With rev-vdW-DF2, we obtain for SiH$_3$ adsorbed on Ru(0001)-(2×2)-O with 0.25 ML O in hcp hollows (associative (non-dissociative) adsorption at 0.99 nm⁻²) (remark: at best metastable, as a reacted form is lower in r2SCAN+rVV10) a shortest bond from adsorbate Si to surface Ru of 2.46 Å.
Calculations on cyclo[C(CH2CH3)(SiH3)CHCHCHCH] adsorbed on Ru/Si-terminated CsCl-type RuSi(110) with rev-vdW-DF2 yield a shortest bond from adsorbate Si to surface Ru of 2.44 Å, a shortest bond from adsorbate Si to surface Si of 2.66 Å, a shortest bond from adsorbate H to surface Ru of 1.69 Å, a shortest bond from adsorbate C to surface Ru of 2.26 Å, a longest C-C bond length within the adsorbate of 1.57 Å and a C-Si bond length within the adsorbate of 1.96 Å.
Calculations on trisilylamine adsorbed on bare RuAl(110) (coverage 1.00 per nm², reacted: split into Si3NH4 (on Al and Ru) and 5 × H (on Ru), 5 Si-H bonds opened) with vdW-DF2 yield a shortest bond from adsorbate Si to surface Ru of 2.34 Å.